Simulation summary

CsAuTe2 [P4/mbm] / r2SCAN+rVV10 / average volume per atom 37.6 Å³/atom
trigonal indium selenide chloride [P3m1] / r2SCAN+rVV10 / average volume per atom 26.5 Å³/atom
KRe3O2N4 [Amm2] / r2SCAN+rVV10 / average volume per atom 14.1 Å³/atom
tetragonal TiFe3N [P4/mmm] / PBE / average volume per atom 11.2 Å³/atom
monoclinic rubidium lead fluoride [P21/c] / r2SCAN / average volume per atom 21.7 Å³/atom
orthorhombic RbSrPt4 [Cmmm] / LDA / average volume per atom 21.6 Å³/atom
Tl2Bi2S [P-3m1] / r2SCAN+rVV10 / average volume per atom 33.6 Å³/atom
NaPH2 [I-4] / r2SCAN / average volume per atom 20.0 Å³/atom
I-copper tungsten selenide / optB86b-vdW / average volume per atom 23.6 Å³/atom
KPd2Pb2 [I4/mmm] / r2SCAN / average volume per atom 27.1 Å³/atom
rhombohedral PaO3 [R-3m] / r2SCAN / average volume per atom 10.3 Å³/atom
tetragonal lithium strontium orthosilicate [I-42m] / PBE / average volume per atom 11.4 Å³/atom